First-principles data

| formula | space group | case | method | remark | defect formation energy [eV] |
|---|---|---|---|---|---|
| LaPt3Sb | I4mm | neutral Pt vacancy (9-fold site), 25-atom cell, from the pure elements | PET-MAD-S 1.6 (machine-learned potential) | - | 1.59 |
| Sc3TaCo4 | P4/mmm | neutral Sc-on-Ta antisite defect (Sc_Ta), 32-atom cell, chemical potentials of the pure elements | r²SCAN | - | -0.29 |
| In2GaBAs4 | Pmm2 | neutral As-on-In antisite defect (As_In), 32-atom cell, chemical potentials of the pure elements | BEEF-vdW | doubtful: it includes the strain energy of another functional's geometry | 1.25 |
| Ta3Nb8 | C2/m | neutral Ta-on-Nb antisite defect (Ta_Nb) (next to 3 Nb and 5 Ta), 33-site supercell, μ_Ta at the Ta-rich limit | GGA-PBEsol | - | 0.01 |
| MgZn7SeTe7 | Cm | neutral Te vacancy (site 7 of 7), 32-atom cell, from the pure elements | GGA-PBEsol | doubtful: it relaxed to a cell whose proportions differ from the given one's by over 8% | 3.07 |
| Hf2WTiO8 | C2 | neutral Hf vacancy defect (Vac_Hf), 36-atom cell, chemical potentials of the pure elements | r²SCAN | doubtful | 3.81 |
| TaWMo2S8 | Pm | neutral Mo-on-S antisite (site 5 of 8), 24-atom cell, from the pure elements | r²SCAN+SOC | doubtful: it includes the strain energy of another functional's geometry | 4.46 |
| Pb4S2SeTe | P-1 | neutral Se vacancy defect (Vac_Se), 32-atom cell, chemical potentials of the pure elements | r²SCAN-L | doubtful: it includes the strain energy of another functional's geometry | 2.46 |
| La2Zn4SnGe3 | P-4m2 | neutral Zn vacancy (site 3 of 3), 30-atom cell, from the pure elements | r²SCAN+D3(BJ)-ATM+SOC | doubtful: it includes the strain energy of another functional's geometry | -0.40 |
| Y8PTe4Se3 | R-3m | neutral He interstitial (He_i), 32-atom cell, chemical potentials of the pure elements | r²SCAN+SOC | doubtful: it includes the strain energy of another functional's geometry | 1.65 |
| GaAlSe3 | - | neutral Al-on-Ga antisite in a sheet, 60-atom cell, from the pure elements | MACE-MPA-0 (machine-learned potential) | - | -0.65 |
| ZrPtS3Te | P3m1 | neutral Zr vacancy defect (Vac_Zr), 24-atom cell, chemical potentials of the pure elements | rVV10 | - | 7.56 |
| ordered MoS1.75Te0.25 | P3m1 | neutral S vacancy defect (Vac_S) (site 1 of 7), 36-atom cell, chemical potentials of the pure elements | rev-vdW-DF2 | doubtful: it includes the strain energy of another functional's geometry | 3.35 |
| Ba2CuTeO6 | I4/mmm | neutral O interstitial, 30-atom cell, from the pure elements | GGA-PBEsol | - | 1.51 |
| ordered Hf0.75Zr0.25C | Pm-3m | neutral C vacancy defect (Vac_C) (next to 4 Hf and 2 Zr), 32-atom cell, chemical potentials of the pure elements | GGA-PBEsol | - | 1.28 |
| Y4CNO2 | I4/mmm | neutral N vacancy, 32-atom cell, from the pure elements | r²SCAN | - | 4.29 |
| HfIrCu4 | F-43m | neutral Cu-on-Ir antisite, 24-atom cell, from the pure elements | HSE | doubtful: it includes the strain energy of another functional's geometry | 0.70 |
| La2RhSi3 | P6/mmm | neutral Si self-interstitial (Si_i), 24-atom cell, chemical potentials of the pure elements | rev-vdW-DF2 | doubtful: it includes the strain energy of another functional's geometry | 1.91 |
| KLaTi2O6 | P4/mmm | neutral Ti vacancy defect (Vac_Ti), 40-atom cell, chemical potentials of the pure elements | MACE-MPA-0 (machine-learned potential) | - | 14.01 |
| hcp Cd | P63/mmc | neutral C interstitial, 36-atom cell, from the pure elements | MACE-MPA-0 (machine-learned potential) | - | 3.40 |
| AuSnSb2 | I-42d | neutral Au-on-Sb antisite defect (Au_Sb), 32-atom cell, chemical potentials of the pure elements | GGA-PBEsol | - | 0.90 |
| Tl5Te2Br | I4/mcm | neutral Tl vacancy (12-fold site), 32-atom cell, from the pure elements | SCAN+rVV10 | doubtful: it includes the strain energy of another functional's geometry | 1.18 |
| CaLa2Se4 | P2/m | neutral H interstitial (H_i), 28-atom cell, chemical potentials of the pure elements | GGA-PBEsol | - | 0.94 |
| BaCuCrTe3 | P2_1/m | neutral Te vacancy defect (Vac_Te) (next to 1 Cr and 3 Cu), 24-atom cell, chemical potentials of the pure elements | BEEF-vdW | doubtful: it includes the strain energy of another functional's geometry | 2.20 |